RbMg4Mn6O15 in Im-3m, cubic was studied in r2SCAN meta-GGA, where its calculated band gap in the semiconducting spin channel equals 3.66 eV. Mn3V(PO4)6 in R3, rhombohedral was studied in r2SCAN meta-GGA, where its calculated band gap in the semiconducting spin channel equals 1.93 eV. Ni2FeO4 in Fd-3m, cubic was studied in r2SCAN meta-GGA, where its calculated band gap in the semiconducting spin channel equals 2.38 eV. double perovskite Sr2MgReO6 was studied in r2SCAN meta-GGA, where its calculated band gap in the semiconducting spin channel equals 2.80 eV.